DFT results

PBEsol run on Ag4HF3 (Pm-3m) finished: directionally averaged hole effective mass (harmonic mean) = 0.474 m_e, second-order elastic constant C11 = 110.4 GPa, second-order elastic constant C12 = 64.60 GPa, second-order elastic constant C44 = -4.41 GPa
r²SCAN+D4 run on Ba2SrO3 (Immm) (remark: doubtful) finished: directionally averaged hole effective mass (harmonic mean) = 0.966 m_e